First-principles data

Q: What does DFT (r2SCAN) give for GdAg₇TiV₇O₈F₃₂ (space group P1)?
A: The density is 4.71 g/cc, the signed distance to the hull of all other phases (positive above) is 27 meV/atom and the cohesive energy of the solid is 4.66 eV/atom.

Q: What does DFT (r2SCAN) give for Na₂Ti₆O₁₃ (disodium hexatitanate) (space group C2/m)?
A: The separation between the self-trapped electron level and the bottom of the conduction band is 0.92 eV and the electron self-trapping energy is 0.39 eV.

Q: What does DFT (r2SCAN) give for PbCd₃Ti₄O₁₂ (space group R3̄)?
A: The magnetic moment per atom is 0.00 μB per atom.

Task: estimate the r²SCAN, averaged at 300 K, over all directions result for zinc orthosilicate phase II.
Answer: average effective mass of holes 5.18 m_e

Task: estimate the r²SCAN+rVV10 result for beta-selenium(IV) oxide.
Answer: modulus of rigidity (G) 18 GPa and E 45 GPa

Q: What does hybrid DFT (HSE06) give for melilite-type Ba₂MgGe₂O₇?
A: The calculated VBM–CBM gap is 5.56 eV.

Task: estimate the DFT (r2SCAN) result for Mg3Nb4O12F2 (space group C2/c).
Answer: average volume per atom 11.4 Å³ per atom

Task: estimate the DFT (r2SCAN) result for SrSi₄O₉ (space group Ima2).
Answer: average volume per atom 14.2 Å³ per atom

Task: estimate the DFT (r2SCAN) result for Ba₃HfNb₄O₁₅ (space group P4bm) (remark: no self-trapped carrier was found).
Answer: electron self-trapping energy 0.00 eV

Task: estimate the r²SCAN+rVV10 result for Sc₂Te₃ (scandium sesquitelluride) (space group P2₁/m).
Answer: calculated VBM–CBM gap 0.00 eV

Q: What does DFT (r2SCAN) give for a neutral O-site vacancy (V_O) in cubic perovskite lead titanium oxide (O-rich)?
A: The ΔEf is 4.31 eV.

Q: What does DD-RSH-CAM with spin-orbit coupling give for LiSrCaMg₂AlN₄ (space group P2₁/m)?
A: The calculated VBM–CBM gap is 4.13 eV.

Q: What does hybrid DFT (HSE06) give for CaHf(PO₄)₂ (space group Pnma)?
A: The enthalpy of formation is -2.98 eV/atom.

Q: What does DFT (r2SCAN) give for a (101̄2)-oriented surface of Zr₂Ga (space group P6₃/mmc)?
A: The surface energy σ is 1.84 J m-2.

Q: What does DFT (r2SCAN) give for ThHf5N8 (space group P4332)?
A: The density is 10.42 g/cc, the signed distance to the hull of all other phases (positive above) is 122 meV/atom and the cohesive energy of the solid is 7.20 eV/atom.

Task: estimate the DFT (r2SCAN) result for a (010)-oriented surface of Sb₂Si₂O₇ (space group C2/m) (remark: perhaps lowered by a distortion).
Answer: surface energy σ 0.15 J m-2